DFT results

Formula & Symmetry & System & Functional & Remark & Result \\
\hline
monoclinic CuAuSeS$_{3}$ & P2$_{1}$/m & (10$\bar{1}$) face, Se-terminated, with 2 S beneath & r²SCAN & - & shift of the outer Se atoms toward the vacuum, relative to the slab midplane 0.01 Å \\
orthorhombic YPdSi$_{2}$ & Pnma & (100) face, terminated by a half-occupied layer of Pd, with Y beneath & r²SCAN & - & shift of the outer Pd atoms toward the vacuum, relative to the slab midplane -0.35 Å \\
YNiB4 & I4/mmm & (101) surface, ending in half a plane of B over Y & r²SCAN & - & work function φ 3.86 eV \\
hexagonal YNiCu$_{4}$ & P$\bar{6}$m2 & (10$\bar{1}$0) face, YCu-terminated, with Ni beneath & r²SCAN & - & work function φ 3.30 eV \\
tetragonal MgBeSe$_{2}$ & I$\bar{4}$2d & Li$_\text{Be}$ & r2SCAN with HSE06 band edges & further charges may be stable & (-/0) defect level above the top of the valence band 0.81 eV; (-/0) defect level below the bottom of the conduction band 2.84 eV \\
tetragonal NaLi$_{2}$CuBr$_{4}$ & I$\bar{4}$2m & Vac$_\text{Br}$ & r2SCAN+rVV10 with HSE06 band edges & further charges may be stable & (-/+) defect level above the top of the valence band 2.65 eV; (-/+) defect level below the bottom of the conduction band 1.38 eV \\
triclinic K$_{2}$Au$_{2}$SnS$_{4}$ & P$\bar{1}$ & Ba$_\text{Au}$, Wyckoff position 2i (0.47, 0.28, 0.18) & r2SCAN+rVV10 with HSE06 band edges & - & unpaired electron count at charge +1 0.00; unpaired electron count at charge 0 1; unpaired electron count at charge -1 0.00 \\
Ca2Hf7O16 & R-3 & interstitial O & r2SCAN with HSE06 band edges & - & zero-phonon line for electron capture in charge state +1 5.15 eV; Franck–Condon relaxation energy on electron trapping by the +1 charge state 1.28 eV; mean energy of the phonons coupled to electron capture by a center of charge +1 83 meV; lower limit of the Huang-Rhys parameter for electron capture at q = +1 15.4; classical barrier for nonradiative electron capture in the +1 charge state 2.93 eV; emission peak energy for radiative electron capture in charge state +1 3.87 eV \\
monoclinic YAl$_{7}$N$_{8}$ & Cm & Zr$_\text{Y}$ & r2SCAN with HSE06 band edges & further charges may be stable & zero-phonon line for hole capture in charge state 0 4.06 eV; Franck–Condon shift for hole capture at charge 0 0.70 eV; average vibrational quantum for hole capture by a center of charge 0 85 meV; HR factor S, lower limit (h⁺ capture, charge state 0) 8.3; classical NMP hole-capture barrier (initial charge state 0) 4.01 eV; PL band maximum ħω_max for radiative capture of a VBM hole in charge state 0 3.36 eV \\
ZnNi4O5 & C2/m & (31-2) surface, ending in ZnNi4O5 over ZnNi4O5, from the bulk band edges & HSE & - & ionization potential 5.65 eV \\
monoclinic HfO$_{2}$ & - & Ag$_\text{Hf}$ & HSE & - & zero-phonon line for electron capture in charge state -2 2.87 eV; Franck–Condon relaxation energy on electron trapping by the -2 charge state 1.28 eV; mean energy of the phonons coupled to electron capture by a center of charge -2 64 meV; classical barrier for nonradiative electron capture in the -2 charge state 0.50 eV; emission peak energy for radiative electron capture in charge state -2 1.60 eV; emission linewidth at 300 K for electron capture by the -2 charge state 0.73 eV \\
B82-Zr$_{2}$Al & - & dilute Cu impurity & r²SCAN & it replaces Al & solution energy E$_{sol}$ at solute saturation 0.48 eV; solute-induced volume change -3.8 Å³ per solute atom \\